First-principles data

Q: What does r2SCAN+rVV10 give for the (100) surface of Ge2OSc4 (I4/mmm) (8.3 Å thin film)?
A: The surface energy is 1.45 J/m2.

Q: What does SOGGA give for a neutral Cu vacancy (6-fold site) in Cu5Mg (F-43m) (48-atom simulation cell)?
A: The density of states within about 0.4 eV of the Fermi level is 0.359 states/eV per atom.

Task: estimate the r²SCAN result for the (110) surface of Ru2GeSi (Fm-3m) (8.4 Å film).
Answer: mean distance to the nearest neighbour 2.505 Å, distance between the film's outermost nuclei 6.694 Å and shortest distance between two atoms 2.451 Å

Q: What does SevenNet-l3i5 (machine-learned potential) give for the (010) surface of Sr2Ni2Sn2N (C2/m) (4.2 Å film)?
A: The surface energy is 0.69 J/m2.

Task: estimate the HSE result for a (0001) film of Ni6Sc2Si (≈11-Å-thick layer with the outermost Ni substituted by Pd, indices in the ordered crystal's lattice basis).
Answer: density of states within about 0.2 eV of the Fermi level 0.333 states/eV per atom

Task: estimate the GGA-PBEsol result for a neutral Fe vacancy (next to 4 B, 10 Fe and 1 Mn) in B4CoFe6Mn (Cmm2) (36-site supercell, all Δμ = 0 relative to the elemental phases).
Answer: defect formation energy 2.12 eV

Task: estimate the r²SCAN result for Cu2HfS3 (P2_1/m).
Answer: volume 19.0 Å³/atom

Task: estimate the HSE06+D3(BJ) result for a sheet of As2Ge3P (C2/m) (1 ML).
Answer: theoretical band gap 2.31 eV

Task: estimate the r²SCAN result for CoSn4 (P4/nbm).
Answer: volume 22.3 Å³/atom

Task: estimate the r2SCAN+D3(BJ) result for the (11-20) surface of CdZn2S2Te (P3m1) (6.1 Å film).
Answer: surface energy 0.51 J/m2

Q: What does rev-vdW-DF2 give for HfZrTiSe6 (P312)?
A: The density of states within about 0.4 eV of the Fermi level is 0.268 states/eV per atom and the energy of mixing from Hf2TiSe6 and Zr2TiSe6 in the P-31m structure is 0.222 meV/atom.

Q: What does rev-vdW-DF2 give for I replacing Te (site 1 of 6) in In3SbTe6 (P2_1/m) (1/24 substitution) (remark: doubtful: it includes the strain energy of another functional's geometry)?
A: The substitution energy is -0.17 eV.

Task: estimate the HSE result for O6Sc3Zr (P2_1/m).
Answer: volume 11.0 Å³/atom

Task: estimate the r²SCAN result for Ba replacing Sr (next to 1 Au and 2 Pd) in AuPd5Sr8 (I-4) (1/16 substitution).
Answer: substitution energy 0.02 eV

Q: What does r²SCAN give for a neutral Pb-on-S antisite in MgPb2S2Se (P-3m1) (24-atom cell)?
A: The mean outward shift of the defect site's first shell of neighbours is 0.150 Å and the largest shift of a host atom is 0.284 Å.

Task: estimate the HSE03+SOC result for the (100) surface of Mo3Nb2W2 (C2/m) (5.0 Å thin film).
Answer: theoretical band gap 0.00 eV